DFT results

We ran RPBE//r2SCAN+rVV10 on the reaction Hf* + F* + SiCl4(g) → HfCl* + SiFCl3(g) at a top Hf atom (originally bonded to 6 F; already out on the surface, 6.3 Å from its lattice site) on fluorinated (-111) facet of m-HfO2 carrying 18.3 F per square nanometre (surface: rebuilt, cell area: 1.31 nm²) (remark: not checked against measurements; the surface has many rebuilt forms, and lower ones may exist; the surface is metastable, as it has a lower form) and found that its ligand uptake energy (negative = exothermic) is -0.15 eV.
We ran ωB97M-V//r2SCAN+rVV10 on the reaction Mg(CH3COO)* + Cl* + CH3COOH(g) → Mg(CH3COO)2* + HCl(g) at a top Mg atom (originally bonded to 5 Cl) on MgCl2(10-14) (1.56 nm² cell) (remark: not checked against measurements) and found that its ligand uptake energy (negative = exothermic) is -0.21 eV.
When the reaction Zr(acnac)* + F* + Hacnac(g) → Zr(acnac)2* + HF(g) (acnac = 4-iminopent-2-en-2-olate) at the added Zr atom (originally bonded to 6 F) on β-ZrF4(100) with one added ZrF4 unit (1.54 nm² cell) is calculated with rev-vdW-DF2//r2SCAN+rVV10 (remark: not checked against measurements), the ligand uptake energy (negative = exothermic) is -0.52 eV.
When the reaction Sc(C2H5)2* + F* + Zn(C2H5)2(g) → Sc(C2H5)3* + ZnF(C2H5)(g) at a top Sc atom (originally bonded to 5 F) on fivefold site of ScF3(100) (1.62 nm^2 surface supercell) is calculated with RPBE//r2SCAN+rVV10 (remark: not checked against measurements; includes a rearrangement of the surface), the ligand uptake energy (negative = exothermic) is 2.48 eV.
When the reaction Ga(dmae)2* + F* + Hdmae(g) → Ga(dmae)3* + HF(g) (dmae = 2-dimethylaminoethoxide) at a top Ga atom (originally bonded to 5 F) on GaF3(01-12) at its fivefold site (2.01 nm² cell) is calculated with r2SCAN+rVV10 (remark: not checked against measurements; a state may be metastable), the ligand uptake energy (negative = exothermic) is -0.05 eV.
We ran r2SCAN+rVV10 on the reaction Al* + NMe3(g) → Al(NMe3)* at a top Al atom (originally bonded to 6 F) on six-coordinate site of α-AlF3(01-12) (1.92 nm^2 surface supercell) (remark: not checked against measurements; a state may be metastable) and found that its ligand uptake energy (negative = exothermic) is -1.72 eV.
We ran RPBE//r2SCAN+rVV10 on the reaction Hf(SCH3)2* + Cl* + CH3SH(g) → Hf(SCH3)3* + HCl(g) at a top Hf atom (originally bonded to 4 O and 3 Cl) on chlorinated m-HfO2(-111) with 9.2 Cl/nm² (1.31 nm^2 surface supercell) (remark: not checked against measurements; includes the strain of a crowded layer; may include a rearrangement of the surface) and found that its ligand uptake energy (negative = exothermic) is 0.71 eV.
When the reaction In(OCH3)* + F* + Si(CH3)3(OCH3)(g) → In(OCH3)2* + SiF(CH3)3(g) at a top In atom (originally bonded to 3 O and 3 F) on fluorinated bixbyite In2O3(111), with 3.4 F per nm² (1.78 nm² cell) is calculated with rev-vdW-DF2//r2SCAN+rVV10 (remark: not checked against measurements), the ligand uptake energy (negative = exothermic) is -0.42 eV.
When the reaction La* + Htfac(g) → La(tfac)* + H* (on O) (tfac = trifluoroacetylacetonate) at a top La atom (originally bonded to 6 O) on clean (0001) face of hexagonal-phase La2O3 (1.20 nm^2 surface supercell) is calculated with rev-vdW-DF2//r2SCAN+rVV10 (remark: not checked against measurements), the ligand uptake energy (negative = exothermic) is -1.75 eV.
When the reaction Sc(CH3COO)* + CH3COOH(g) → Sc(CH3COO)2* + H* (on O) at a top Sc atom (originally bonded to 5 O) on adsorbate-free Sc2O3(111) (bixbyite) (1.67 nm^2 surface supercell) is calculated with RPBE//r2SCAN+rVV10 (remark: not checked against measurements; a state may be metastable), the ligand uptake energy (negative = exothermic) is -1.14 eV.
We ran r2SCAN+rVV10 on the reaction La* + Cl* + Hdmae(g) → La(dmae)* + HCl(g) (dmae = 2-dimethylaminoethoxide) at a top La atom (originally bonded to 8 Cl) on (10-10) surface of LaCl3 (1.96 nm^2 surface supercell) (remark: not checked against measurements) and found that its ligand uptake energy (negative = exothermic) is -0.28 eV.
When the reaction YI* + F* + SiI4(g) → YI2* + SiFI3(g) at a top Y atom (originally bonded to 3 O and 3 F) on fluorinated bixbyite Y2O3(111), F areal density 3.1 × 10¹⁴ cm⁻² (1.94 nm^2 surface supercell) is calculated with RPBE//r2SCAN+rVV10 (remark: not checked against measurements; a state may be metastable), the ligand uptake energy (negative = exothermic) is 0.09 eV.
We ran HSE06-D3(BJ)//r2SCAN+rVV10 on the reaction Sn(CH3)2* + F* + Al(CH3)3(g) → Sn(CH3)3* + AlF(CH3)2(g) at a top Sn atom (originally bonded to 5 O and 1 F) on fluorinated rutile SnO2(110), with 9.3 F per nm² (1.29 nm² cell) (remark: not checked against measurements; a state may be metastable; sensitive to the slab's thickness) and found that its ligand uptake energy (negative = exothermic) is -0.79 eV.
We ran r2SCAN+rVV10 on the reaction Ti* + iPrOH(g) → Ti(OiPr)* + H* (on O) at a top Ti atom (originally bonded to 5 O) on bare r-TiO2(110) (r = rutile) (1.15 nm^2 surface supercell) (remark: not checked against measurements; sensitive to the slab's thickness) and found that its ligand uptake energy (negative = exothermic) is -1.67 eV.
When the reaction Hf(NMe2)* + F* + HNMe2(g) → Hf(NMe2)2* + HF(g) at the added Hf atom (originally bonded to 6 F) on (100) HfF4 with one additional HfF4 unit (1.52 nm^2 surface supercell) is calculated with rev-vdW-DF2//r2SCAN+rVV10 (remark: not checked against measurements), the ligand uptake energy (negative = exothermic) is 1.08 eV.
We ran rev-vdW-DF2//r2SCAN+rVV10 on the reaction Y* + F* + Hhfac(g) → Y(hfac)* + HF(g) at the added Y atom (originally bonded to 6 F) on (010) YF3 with one additional YF3 unit (1.66 nm^2 surface supercell) (remark: not checked against measurements) and found that its ligand uptake energy (negative = exothermic) is -0.40 eV.